{"compound": "GeHfO4", "space_group": "Cmmm", "method": "mBJ", "calculated energy band gap [eV]": 3.2}